We ran MACE-MPA-0 (machine-learned potential) on Rh substituting for Co in Heusler TiCo2Al (Fm-3m) (1 in 16) and found that its substitution energy is -0.66 eV.